We ran DFT-r2SCAN on orthorhombic PuFeH₅ (Immm) and found that its magnetisation μ0M is 0.91 T and its spin polarisation P(EF) is 82 %.

We ran DFT-HSE06 on orthorhombic YAgSeS (Cmm2) and found that its calculated E_gap is 1.84 eV.

We ran r2SCAN+SOC on ZrCoNiIn (F-43m) and found that its mL(Zr) with spins along the a direction is -0.004 μB, its mL(Co) with spins along the a direction is 0.055 μB and its mL(Ni) with spins along the a direction is 0.032 μB.

When hexagonal La₃CoInS₇ (P6₃) is calculated with DFT-r2SCAN, the dE_g/dP is -53.2 meV/GPa, the calculated dE_g/d ln V is 2.91 eV, the calculated volume deformation potential of the minimum direct band gap is 2.91 eV, the fractional change in magnetic moment per fractional change in volume is -0.02 and the inverse volume compressibility is 54.8 GPa.